We ran r2SCAN on r2SCAN+rVV10 geometries on a surface Ir atom (bonded to H and 9 Ir; 0.1 Å above the adsorbate-free surface's top heavy atom; one of 2 alike) beside the adsorbed product of the step H2 → H* + H* (H2 dissociates at a bond to H) on bare Ir(111) (coverage 0.98 per nm²) (remark: the product may have lower forms) and found that its Bader effective charge of iridium in the ground state is -0.02 e and its Bader charge of Ir with the core hole (hole charge included) is -0.21 e.